CuLi5Cl6 [C2/m] | DFT-LDA | ⟨d⟩ from the Cu site to its 6 NNs 2.471 Å